Calculated properties

With r²SCAN, we obtain for an Ag dopant on a Ni site (Ag_Ni) in tetragonal Ti2Pt2NiCuAl2 (P-4m2, tetragonal) (sublattice concentration 1/4) a substitution energy of 0.97 eV.
With r²SCAN, we obtain for tetragonal Sc3RhAu2 (P4/mmm, tetragonal) (remark: doubtful) a density of states within about 0.2 eV of the Fermi level of 0.664 states/eV per atom.
Calculations on the tetragonal ZrIr4Sn6 (001) surface (I-42m, tetragonal) (9.6 Å thick film) with SOGGA yield a density of states within about 0.2 eV of the Fermi level of 0.501 states/eV per atom.
With EV93, we obtain for the tetragonal BaCa3Se4 (110) surface (P4/mmm, tetragonal) (12.2 Å thick film) an ionization potential of 4.04 eV.
With r2SCAN+D3(BJ)-ATM+SOC, we obtain for the (11-20) surface of V2Ru (P-3m1) (8.4 Å film) a surface energy of 3.29 J/m².
With GAM, we obtain for the orthorhombic Hf3NbCN2 (010) surface (Imm2, orthorhombic) (6.8 Å thick film) a work function of 2.99 eV.
With HSE, we obtain for the (10-10) surface of Ti3Nb3GeSi2 (P-62m) (17.7 Å film) (remark: doubtful: it includes the strain energy of another functional's geometry) a surface energy of 2.68 J/m².
With PET-MAD-S 1.6 (machine-learned potential), we obtain for a neutral As vacancy (site 4 of 4) in In3Ga3P2As4 (P1) (24-atom cell, from the pure elements) a defect formation energy of 2.77 eV.
With r²SCAN, we obtain for a neutral vacancy on the Ba sublattice (V_Ba) (site 1 of 2) in trigonal Ba3Fe2InO9 (P-3m1, trigonal) (30-atom simulation cell) a mean outward shift of the defect site's first shell of neighbours of 0.011 Å and a largest shift of a host atom of 0.112 Å.
With r2SCAN+D3(BJ)-ATM, we obtain for the orthorhombic Zn2ZrGe2 (001) surface (Cmcm, orthorhombic) (9.5 Å thick film) a surface energy of 1.49 J/m².
Calculations on cubic InSnBi (F-43m, cubic) with GGA-PBEsol (remark: without LO-TO splitting) yield a top optical phonon of 94 cm⁻¹.
Calculations on a neutral vacancy on the Ag sublattice (V_Ag) (5-fold site) in tetragonal LaAg2Al2 (P4/nmm, tetragonal) (40-atom simulation cell) with HSE12s yield a density of states within about 0.4 eV of the Fermi level of 0.502 states/eV per atom.
With r²SCAN, we obtain for an Au dopant on a Pd site (Au_Pd) (site 1 of 4) in trigonal Pd13Al9 (P-3m1, trigonal) (sublattice concentration 1/26) a substitution energy of 0.38 eV.
With HSE, we obtain for the tetragonal Hf5Ru4Co (110) surface (P4/mmm, tetragonal) (4.5 Å thick film) a density of states within about 0.2 eV of the Fermi level of 0.451 states/eV per atom.
Calculations on a sheet of monoclinic InTaOBr4 (C2, monoclinic) (N = 2 layers) with HSE yield a theoretical band gap of 1.59 eV.
With HISS, we obtain for the tetragonal Mg5Ni (110) surface (P4/mmm, tetragonal) (8.8 Å thick film) (remark: doubtful: it includes the strain energy of another functional's geometry) a surface energy of 0.89 J/m².